DFT results

Fe5PdPt6 (Cmmm, No. 65) | r²SCAN | cell volume per atom: 14.2 Å³/atom
MnSeS (R3m, No. 160) | r²SCAN+rVV10 | Curie–Weiss temperature: 78 K